Computed values

The reaction GeH4(g) → GeH3* + H* (dissociative adsorption; GeH3 goes to the N atom and H to the Ga atom) at two bonded surface atoms (bare Ga and bare N) on clean GaN(10-10) (1.32 nm² cell) was studied in r2SCAN+rVV10, where its transition-state interatomic distance of the Ge–N bond made in the reaction equals 2.36 angstrom, its transition-state interatomic distance of the H–Ga bond made in the reaction equals 1.74 angstrom, its R(Ge-H) in the transition-state geometry, bond broken equals 1.73 angstrom and its minimum possible magnitude of the imaginary frequency at the saddle point equals 173 1/cm.